{"compound": "cerium diphosphide(010) surface", "space_group": "P21/c", "system": "6.2 Å thick film", "method": "PBEsol", "spin polarization ratio near the Fermi energy [%]": 49.92, "maximum spin magnetic moment on a single atom [Bohr magnetons]": 0.422}
{"compound": "Nb4Mo", "system": "(110)-cut slab, ~10 Å thick ({310} of the parent cubic lattice), outermost Nb replaced by W", "method": "HSEsol", "D(E) averaged from about 0.2 eV below to about 0.2 eV above E_F [states/eV per atom]": 0.788}
{"compound": "MnCu2Ga", "space_group": "P4/mmm", "method": "PBEsol", "D(E) averaged from about 0.4 eV below to about 0.4 eV above E_F [states/eV per atom]": 0.434, "maximum spin magnetic moment on a single atom [Bohr magnetons]": 2.849}
{"compound": "Ru4Rh(10-10) surface", "space_group": "P-3m1", "system": "9.3 Å thick film", "method": "PBEsol", "E_surf [J m⁻²]": 3.26}
{"compound": "WSnS3Te", "space_group": "Imm2", "system": "(010) surface, 8.7 Å film", "method": "vdW-DF2", "E_vac − E_CBM [eV]": 4.60}
{"compound": "hexagonal yttrium oxide(10-11) surface", "space_group": "P-3m1", "system": "11.1 Å thick film", "lab value": "bulk Y2O3 (Ia-3): band gap 5.6 eV (approximate value)", "method": "r2SCAN+D3(BJ)", "computed E_g [eV]": 0.58}
{"compound": "Hf5Cu3", "space_group": "P4/mmm", "system": "neutral Hf on the Cu site (13-fold site), 32 atoms/cell", "method": "r2SCAN+SOC", "D(E) averaged from about 0.4 eV below to about 0.4 eV above E_F [states/eV per atom]": 0.775}
{"compound": "Y3AsS2(10-10) surface", "space_group": "P-3m1", "system": "6.8 Å thick film", "method": "SOGGA", "remark": "doubtful: it includes the strain energy of another functional's geometry", "E_surf [J m⁻²]": 1.39}